Computed values

Compound, System, Functional, Remark, Result
an extra Cu atom in amorphous Ru50Ti50, "relaxed from the largest voids, mean over sites", RPBE on r2SCAN geometries, the same calculation in r2SCAN missed its lab check; a learned potential made the glass; some hops don't start from their lowest state; the glass settled further at some sites; single hops understate the barrier to diffusion, smallest single-jump activation barrier 0.88 eV
additional rhenium atom in the amorphous TaN matrix, "initially placed in the largest voids and relaxed, averaged over sites", PBEsol on r2SCAN geometries, the same calculation in r2SCAN missed its lab check; a learned potential made the glass; the glass settled further at some sites; single hops understate the barrier to diffusion, "smallest single-jump activation barrier 2.00 eV; E_sol at the saddle point of the easiest hop, referenced to bulk Re 3.03 eV"
additional copper atom in the amorphous Ru70Ta30 matrix, "initially placed in the largest voids and relaxed, averaged over sites", PBEsol on r2SCAN geometries, the same calculation in r2SCAN missed its lab check; a learned potential made the glass; single hops understate the barrier to diffusion, smallest single-jump activation barrier 1.43 eV
an extra Al atom in amorphous W39Si23N38, "relaxed from the largest voids, mean over sites", PBEsol on r2SCAN geometries, the same calculation in r2SCAN missed its lab check; a learned potential made the glass; the glass settled further at some sites; single hops understate the barrier to diffusion, "smallest single-jump activation barrier 1.27 eV; E_sol at the saddle point of the easiest hop, referenced to bulk Al 0.30 eV"
additional sodium atom in the amorphous Ta50C25N25 matrix, "initially placed in the largest voids and relaxed, averaged over sites", PBEsol on r2SCAN geometries, the same calculation in r2SCAN missed its lab check; a learned potential made the glass; some hops end in hardly any well; the glass settled further at some sites; other atoms move most in some hops; single hops understate the barrier to diffusion, "smallest single-jump activation barrier 1.79 eV; E_sol at the saddle point of the easiest hop, referenced to bulk Na 3.09 eV"
additional iridium atom in the amorphous TaC matrix, "initially placed in the largest voids and relaxed, averaged over sites", PBEsol on r2SCAN geometries, the same calculation in r2SCAN missed its lab check; a learned potential made the glass; the glass settled further at some sites; other atoms move most in some hops; single hops understate the barrier to diffusion, "smallest single-jump activation barrier 2.11 eV; E_sol at the saddle point of the easiest hop, referenced to bulk Ir 1.01 eV"
additional antimony atom in the amorphous Ti42C17N41 matrix, "initially placed in the largest voids and relaxed, averaged over sites", PBEsol on r2SCAN geometries, the same calculation in r2SCAN missed its lab check; a learned potential made the glass; some hops end in hardly any well; single hops understate the barrier to diffusion, "smallest single-jump activation barrier 1.69 eV; E_sol at the saddle point of the easiest hop, referenced to bulk Sb 2.79 eV"
additional molybdenum atom in the amorphous TaN matrix, "initially placed in the largest voids and relaxed, averaged over sites", DFT (r2SCAN), this method missed its lab check; a learned potential made the glass; the glass settled further at some sites; single hops understate the barrier to diffusion, "smallest single-jump activation barrier 1.87 eV; E_sol at the saddle point of the easiest hop, referenced to bulk Mo 2.82 eV"
additional silver atom in the amorphous W2C matrix, "initially placed in the largest voids and relaxed, averaged over sites", PBEsol on r2SCAN geometries, the same calculation in r2SCAN missed its lab check; a learned potential made the glass; the glass settled further at some sites; single hops understate the barrier to diffusion, "smallest single-jump activation barrier 2.56 eV; E_sol at the saddle point of the easiest hop, referenced to bulk Ag 4.80 eV"
additional rhodium atom in the amorphous W2N matrix, "initially placed in the largest voids and relaxed, averaged over sites", RPBE on r2SCAN geometries, the same calculation in r2SCAN missed its lab check; a learned potential made the glass; the glass settled further at some sites; single hops understate the barrier to diffusion, "smallest single-jump activation barrier 1.63 eV; E_sol at the saddle point of the easiest hop, referenced to bulk Rh 1.57 eV"
an extra Ag atom in amorphous Ti47N33O20, "relaxed from the largest voids, mean over sites", DFT (r2SCAN), this method missed its lab check; a learned potential made the glass; other atoms move most in some hops; some hops don't start from their lowest state; single hops understate the barrier to diffusion, "smallest single-jump activation barrier 1.37 eV; E_sol at the saddle point of the easiest hop, referenced to bulk Ag 3.84 eV"
additional titanium atom in the amorphous Ta75Si25 matrix, "initially placed in the largest voids and relaxed, averaged over sites", RPBE on r2SCAN geometries, the same calculation in r2SCAN missed its lab check; a learned potential made the glass; single hops understate the barrier to diffusion, "smallest single-jump activation barrier 1.13 eV; E_sol at the saddle point of the easiest hop, referenced to bulk Ti 2.14 eV"